Calculated properties

A neutral missing N atom (V_N) (next to 6 Ti) in Ti3Cr2C2N3 [R-3m] (simulation box of 40 atoms) was studied in r2SCAN, where its mean outward shift of the defect site's first shell of neighbours equals 0.058 Å and its largest shift of a host atom equals 0.059 Å.
A neutral missing Ru atom (V_Ru) in RuNiCuAl3 [P3m1] (36-atom cell, μ_i = μ_i(pure element)) was studied in r2SCAN, where its formation energy equals 1.24 eV.
Within HSE06, a neutral missing Mg atom (V_Mg) in ordered Mg0.5Zn0.5La [Fm-3m] (simulation box of 32 atoms) is found to have a density of states within about 0.4 eV of the Fermi level of 0.847 states/eV per atom.
Within r2SCAN, a Ti dopant on a Zn site (Ti_Zn) in zinc aluminate spinel [Fd-3m] (1 out of 8) (remark: doubtful) is found to have a largest spin moment on one atom of 1.402 μB.